Calculated properties

monoclinic Ti3GeO8 [P2/m] by DFT-PBE → Debye temperature from elastic constants 751.7 K
Hf3TiN4 [Pmm2], -0.75% uniaxial strain along [001] by PET-OMat-S (machine-learned potential) → V/N 11.2 Å³ per atom
Lu2Ni12P7 [P-6] by DFT-PBE → formation enthalpy -0.77 eV/atom
cubic PbP [Fm-3m], at p = 4 GPa by WC → density of states N(E) averaged over approximately E_F ± 0.2 eV 0.341 states/eV per atom, avg. Fermi velocity v_F 13.69 10⁵ m/s